Calculated properties

crystal  symmetry  case  theory  remark  result
rhombohedral Ba6SrZr(BO3)6  #148  point defect Ni_Zr  r2SCAN with HSE06 band edges  further charges may be stable  unpaired electrons (charge 0) 0.00; unpaired electrons (charge -1) 1; unpaired electrons (charge -2) 2; unpaired electrons (charge -3) 1; unpaired electrons (charge -4) 2
HgCd2Te3  Cmc21  Hg vacancy  r2SCAN+rVV10 with HSE06 band edges  -  unpaired electrons (charge 0) 0.00; unpaired electrons (charge -1) 1; unpaired electrons (charge -2) 0.00
chalcopyrite MgSiP2  I-42d  Mg vacancy  r2SCAN with HSE06 band edges  -  unpaired electrons (charge +4) 0.00; unpaired electrons (charge +3) 1; unpaired electrons (charge +2) 0.00; unpaired electrons (charge 0) 0.00; unpaired electrons (charge -1) 1; unpaired electrons (charge -2) 0.00
orthorhombic Si2(CN2)N2  #41  point defect Ti_C  r2SCAN with HSE06 band edges  -  unpaired electrons (charge -4) 0.00